Computed values

* Sr3GeO(001) surface in No. 62, 14.1 Å thin film: DFT-r2SCAN (remark: doubtful: the cell's symmetry or starting geometry may have kept it from a lower structure) surface energy 0.64 J/m²
* La-Au compound LaAu, film with its surfaces parallel to the (001) planes, approx. thickness 9 Å, Ag instead of the outermost Au: DFT-PBEsol density of states within about 0.2 eV of the Fermi level 1.093 states/eV per atom
* Mg-Co-Ga compound MgCo5Ga4 in No. 123: MACE-MPA-0 (machine-learned potential) lowest optical phonon at the zone centre (negative if imaginary) 73.43 cm⁻¹
* BiTeO4 in No. 1, Sb-on-Te substitution (3-fold site), on 1 of 8 sublattice sites: OFR2 (remark: doubtful: it includes the strain energy of another functional's geometry) substitution energy 0.18 eV
* Au-Cu-Sn compound Au5Cu3Sn8 in No. 156, Pb-on-Sn substitution (site 6 of 8), on 1 of 24 sublattice sites: rev-vdW-DF2 density of states within about 0.4 eV of the Fermi level 0.348 states/eV per atom
* BeZn3S2Se2(11-20) surface in No. 160, 5.7 Å thin film: DFT-PBEsol surface energy 0.51 J/m²
* ICl in No. 63, Se-on-I substitution, on 1 of 16 sublattice sites: optPBE-vdW net spin moment of the cell 0.999 μB, largest spin moment on one atom 0.481 μB
* V4AgTe8 (vanadium silver telluride) in No. 216: DFT (LDA) magnetic moment 0.47 μB per atom
* HfZr5B3N2 in No. 8: PET-OMat-S (machine-learned potential) volume 14.7 Å³ per atom
* Zr4TiN5 in I4/m: r²SCAN+SOC (remark: doubtful: it includes the strain energy of another functional's geometry) formation energy -1.91 eV per atom
* MgLaPd2Ge2 (magnesium lanthanum palladium germanide) in No. 164, (10-10) slab, 11.2 Å thin film: v2-sregTM density of states within about 0.2 eV of the Fermi level 0.612 states/eV per atom
* W-Cr compound WCr2 in No. 139: DFT-PBEsol lattice constant a 2.946 Å, lattice constant c 8.816 Å, density 12.49 g/cm³, mean distance to the nearest neighbour 2.524 Å, shortest distance between two atoms 2.498 Å
* Al2Se3 (aluminum selenide) in No. 44, (110) slab, 18.1 Å thin film: DFT-r2SCAN ionization energy 6.35 eV
* Mn-Ni compound MnNi3 in No. 194, (0001) slab, 8.1 Å thin film: DFT-PBEsol surface energy 2.36 J/m²
* Nb-Rh-Pd compound NbRh2Pd in No. 123, Au-on-Pd substitution, on 1 of 8 sublattice sites: DFT-r2SCAN substitution energy 0.40 eV
* FePSe in P21/c, (001) surface, 10.6 Å film: DFT-r2SCAN surface energy 0.62 J/m²